Simulation summary

At the PBE+D3(BJ) level, Ga4InAlSe3S3 [Cm] shows an excess enthalpy over a mechanical mixture of Cm In2Ga4Se3S3 and Cm Al2Ga4Se3S3 of 3.309 meV per atom.